Cs4Ni3PdO8 (Amm2) was studied in r2SCAN, where its density ρ equals 4.36 g/cm³, its energy relative to competing phases equals 19 meV atom⁻¹ and its cohesive energy equals 3.95 eV per atom.

Within PBE, trigonal SrIr2P2 (No. 152) is found to have a density ρ of 9.38 g/cm³, an energy relative to competing phases of -91 meV atom⁻¹ and a cohesive energy of 5.56 eV per atom.

orthorhombic Tl2Pd3S4 (No. 70) was studied in r2SCAN, where its density ρ equals 6.99 g/cm³, its energy relative to competing phases equals 17 meV atom⁻¹ and its cohesive energy equals 3.60 eV per atom.

Within r2SCAN, Li3Al2(PO4)3 (C2) is found to have a density ρ of 2.45 g/cm³, an energy relative to competing phases of 56 meV atom⁻¹ and a cohesive energy of 5.50 eV per atom.